Compound & Symmetry & System & Theory & Remark & Result & expt. \\
\hline
Zn2Pd3Nb & P4/mmm & - & PET-OMAD-S (machine-learned potential) & without LO-TO splitting & highest optical phonon frequency at Γ 208 cm-1 & - \\
CdCaBaSb2 & Cmc2_1 & (100) facet, 4.7 Å film & PBEsol & - & surface energy 0.72 J/m^2 & - \\
MgNaSb & P4/nmm & (100) facet, 11.5 Å film & HSE06@PBE & - & E_vac − E_CBM 3.07 eV & - \\
Pt2RuSc3 & - & (10-10) surface slab, about 12 Å thick ({211} on the underlying cubic axes), with Ir for the outermost Pt & vdW-DF-C09 & - & work function 3.28 eV & - \\
HfPd2Cu & I4/mmm & (100) surface, 3.9 Å film & r²SCAN & - & surface energy 2.07 J/m^2 & - \\
Sn2CeLi & Cmcm & - & HSE06 & - & calculated VBM–CBM gap 0.00 eV & - \\
CuAgAl2S3Te & P1 & - & PET-MAD-S 1.6 (machine-learned potential) & - & transverse elastic wave velocity in the polycrystal 2.412 km s⁻¹; elastic-constant Debye temperature TD 288.2 K & - \\
cadmium diarsenide & P4_12_12 & - & HSE06 & - & cell parameter a 5.645 Å; cell length c 20.76 Å; density ρ 5.267 g/cc; mean nearest-neighbour distance 2.483 Å; shortest nearest-neighbor distance 2.399 Å & CdAs2 (tetragonal, I4122): density 5.8 g/cm³ \\
NiCo2Ge2 & Pmma & As substituting for Ge (9-fold site), 1 in 12 & SCAN+rVV10 & - & density of states within about 0.4 eV of the Fermi energy 0.627 states/eV per atom & - \\
Ba2RuInO6 & Fm-3m & P substituting for O, 1 in 18 & r²SCAN+D3(BJ) & not the ground state; doubtful: it includes the strain energy of another functional's geometry & substitution energy E_sub 6.09 eV & - \\
Ga7As5Sb2 & P1 & - & HSE06 & - & calculated largest energy gap near the Fermi level 0.858 eV; calculated E_LUMO − E_HOMO 0.858 eV & - \\
VCo4Ni & C2/m & - & SevenNet-0 (machine-learned potential) & - & transverse elastic wave velocity in the polycrystal 2.565 km s⁻¹; elastic-constant Debye temperature TD 388.0 K & - \\
zinc silicate-V & Imma & substitutional Ga on the Zn site (Ga_Zn) (site 2 of 3), 1 in 8 & r²SCAN & - & cell parameter a 5.747 Å; lattice parameter b 11.55 Å; cell length c 8.493 Å; mean distance between the dopant and its 6 nearest neighbours 2.088 Å; relative change in volume per atom 1.929 % & - \\
ZnPtHfMg & F-43m & (110) facet, 4.5 Å film & PBEsol & - & surface energy 1.52 J/m^2 & - \\
Ni3Co2 & I4/mmm & (110) facet, 6.9 Å film & WC & - & net magnetization 1.10 μ_B/atom & - \\
Sn2FeLiO6 & C2/c & (001) facet, 11.0 Å film & HSE06 & not the ground state; doubtful: the result may have an error that comes from the set-up or the analysis & maximum atom-resolved spin moment 4.117 μB & - \\